DFT results

A freestanding sheet of SrTl2O2 in R-3m (2 monolayers) was studied in r²SCAN+D4, where its cleavage energy equals 0.29 J/m2.
A freestanding sheet of HfSeTe in Cm (1L nanosheet) was studied in rVV10, where its cleavage energy equals 0.38 J/m2.
Within HSE06+D3, a sheet of TaMoReSe6 in Cm (1 layer) is found to have a cleavage energy of 0.34 J/m2.
A freestanding sheet of HfZrVS6 in Cm (2 monolayers) was studied in rVV10, where its cleavage energy equals 0.42 J/m2.
A freestanding sheet of 1T-hafnium ditelluride (2 monolayers) was studied in rev-vdW-DF2, where its cleavage energy equals 0.37 J/m2.
Within r²SCAN+D3(BJ), a freestanding sheet of HfPt4S4Se6 in C2/m (2 monolayers) is found to have a cleavage energy of 0.41 J/m2.
Within r²SCAN+D3(BJ), a freestanding sheet of At2Br in C2 (4 monolayers) is found to have a cleavage energy of 0.22 J/m2.
Within r²SCAN+D3(BJ), a freestanding sheet of Sc2Bi2Sb2Te9 in Cm (1L nanosheet) is found to have a cleavage energy of 0.30 J/m2.